Simulation summary

trigonal HfNb2Au9 [P-3m1], in the unit cell of Nb2VAu9 / r²SCAN / Hf-site bond length averaged over the 12 nearest neighbours: 2.936 angstrom